SnPbSi4Ge6 [Pm]
functional: SCAN
remark: doubtful: it includes the strain energy of another functional's geometry
energy of mixing from SnSi2Ge3 and PbSi2Ge3 in the Pmn21 structure: 0.935 meV/atom